Rb2ZrBr6 (Fm-3m) by DFT-PBEsol → formation energy -1.79 eV per atom